At the r²SCAN+U level, ZnMnIn4O8 [F-43m] (temperature: 300, grain: 50) shows a four-phonon contribution to the total scattering rate of heat-carrying phonons at room temperature (BTE, r2SCAN+U) of 4.7 %, a phonon mean free path at 50% cumulative lattice thermal conductivity at room temperature (BTE, r2SCAN+U) of 118.4 nm and a fraction of bulk lattice thermal conductivity retained at a grain size of 50 nm (300 K, r2SCAN+U) of 35 %.